| crystal | symmetry | theory | average nearest-neighbor distance around Ba (CN = 8) [Å] |
|---|---|---|---|
| orthorhombic Zr2SrBaO6 | Pmn21 | DFT-PBE | 2.872 |